{"formula": "ordered Si0.5Ge0.5", "sg": "P63mc", "case": "neutral V_{Ge} (site 1 of 3), 36-atom cell, Ge-rich growth conditions", "xc": "DFT (LDA)", "remark": "doubtful: it includes the strain energy of another functional's geometry", "E_form [eV]": 3.3}
{"formula": "W3Si5C8", "sg": "Cm", "case": "neutral Si_{C} (site 4 of 8), relative to the pure elements, supercell of 32 atoms", "xc": "vdW-DF", "remark": "doubtful: it includes the strain energy of another functional's geometry", "E_form [eV]": 3.2}
{"formula": "In6Ga", "sg": "C2/m", "case": "neutral In_{Ga}, 28-atom cell, In-rich growth conditions", "xc": "DFT (PBEsol)", "E_form [eV]": 0.1}
{"formula": "Mg2Pb3S4Se", "sg": "C2/m", "case": "neutral V_{Pb} (next to 3 S and 3 Se), relative to the pure elements, supercell of 30 atoms", "xc": "MS2", "remark": "doubtful: it includes the strain energy of another functional's geometry", "E_form [eV]": 1.9}
{"formula": "Pt2Pd5Al", "sg": "Pbam", "case": "neutral N_{i}, relative to the pure elements, supercell of 32 atoms", "xc": "hybrid DFT (HSE06)", "remark": "doubtful: it includes the strain energy of another functional's geometry", "E_form [eV]": 1.9}
{"formula": "Zr4C2NO", "sg": "R-3m", "case": "neutral H_{i}, relative to the pure elements, supercell of 32 atoms", "xc": "DFT (PBEsol)", "E_form [eV]": 0.6}
{"formula": "Ga3NPAs", "sg": "P3m1", "case": "neutral V_{Ga} (site 4 of 6), relative to the pure elements, supercell of 36 atoms", "xc": "optPBE-vdW", "remark": "doubtful: it includes the strain energy of another functional's geometry", "E_form [eV]": 2.4}
{"formula": "HfNbN2", "sg": "Pbcm", "case": "neutral Hf_{Nb}, relative to the pure elements, supercell of 32 atoms", "xc": "hybrid DFT (HSE06)", "remark": "doubtful: it includes the strain energy of another functional's geometry", "E_form [eV]": -1.0}
{"formula": "Ba8Mg", "sg": "I4/mmm", "case": "neutral Ba vacancy (next to 13 Ba and 1 Mg), 27-atom cell, Mg-rich", "xc": "DFT (r2SCAN)", "E_form [eV]": 0.9}
{"formula": "Sr2Ir3PtGa4", "sg": "P-4m2", "case": "neutral Pt_{Ga} (site 1 of 3), relative to the pure elements, supercell of 30 atoms", "xc": "r²SCAN+D3(BJ)", "E_form [eV]": 1.2}
{"formula": "TiW2MoAl12", "sg": "Pmm2", "case": "neutral V_{W} (site 2 of 2), relative to the pure elements, supercell of 32 atoms", "xc": "hybrid DFT (HSE06)", "remark": "doubtful: it includes the strain energy of another functional's geometry", "E_form [eV]": 0.7}
{"formula": "Hf2PtS4Se2", "sg": "P3m1", "case": "neutral Se-on-S antisite (site 1 of 4), 36-atom cell, from the pure elements", "xc": "vdW-DF2", "remark": "doubtful: it includes the strain energy of another functional's geometry", "E_form [eV]": 0.9}
{"formula": "NbMo3SSe7", "sg": "P3m1", "case": "neutral V_{Mo} (site 2 of 3), relative to the pure elements, supercell of 36 atoms", "xc": "hybrid DFT (HSE06)", "remark": "doubtful: it includes the strain energy of another functional's geometry", "E_form [eV]": 6.2}
{"formula": "Ga2Al2P3As", "sg": "Pm", "case": "neutral Ga_{Al} (next to 2 As and 2 P), relative to the pure elements, supercell of 32 atoms", "xc": "SevenNet-l3i5+D3(BJ) (machine-learned potential)", "E_form [eV]": 0.3}
{"formula": "Y4CNSe2", "sg": "P2/m", "case": "neutral V_{Se} (site 2 of 2), relative to the pure elements, supercell of 32 atoms", "xc": "r²SCAN+D3(BJ)", "remark": "doubtful: it includes the strain energy of another functional's geometry", "E_form [eV]": 4.6}
{"formula": "Ca2SnSe4", "sg": "Cmmm", "case": "neutral Sn_{i}, relative to the pure elements, supercell of 28 atoms", "xc": "DFT (PBEsol)", "E_form [eV]": -0.9}
{"formula": "SrIr4Zn8", "sg": "C2/m", "case": "neutral Ir_{Zn} (next to 4 Ir and 6 Zn), relative to the pure elements, supercell of 26 atoms", "xc": "r²SCAN+SOC", "remark": "doubtful: it includes the strain energy of another functional's geometry", "E_form [eV]": 0.6}
{"formula": "ScHfPt4Si2", "sg": "Amm2", "case": "neutral Hf vacancy, 32-atom cell, from the pure elements", "xc": "MACE-MPA-0 (machine-learned potential)", "E_form [eV]": 3.5}
{"formula": "InGaAl2N4", "sg": "I-42m", "case": "neutral V_{In}, relative to the pure elements, supercell of 40 atoms", "xc": "DFT (LDA)", "remark": "doubtful: it includes the strain energy of another functional's geometry", "E_form [eV]": 6.4}
{"formula": "Hf2TaSSe5", "case": "neutral V_{Hf} (next to 2 S and 4 Se) in a sheet, relative to the pure elements, supercell of 27 atoms", "xc": "r²SCAN+D3(BJ)+SOC", "remark": "doubtful: it includes the strain energy of another functional's geometry", "E_form [eV]": 5.4}
{"formula": "Ag3GaBi3S8", "sg": "R-3m", "case": "neutral O_{i}, relative to the pure elements, supercell of 30 atoms", "xc": "r²SCAN+D3(BJ)-ATM", "E_form [eV]": -0.6}
{"formula": "NiCu4", "sg": "I4/mmm", "case": "neutral V_{Ni}, 25-atom cell, Ni-rich growth conditions", "xc": "DFT (PBEsol)", "E_form [eV]": 1.3}
{"formula": "LaPd8Cu4", "sg": "C2/m", "case": "neutral Pd_{Cu}, relative to the pure elements, supercell of 26 atoms", "xc": "hybrid DFT (HSE06)", "remark": "doubtful: it includes the strain energy of another functional's geometry", "E_form [eV]": 0.4}
{"formula": "GaAlNP", "sg": "Cm", "case": "neutral V_{P} (site 3 of 3), relative to the pure elements, supercell of 36 atoms", "xc": "MACE-MPA-0 (machine-learned potential)", "E_form [eV]": 2.3}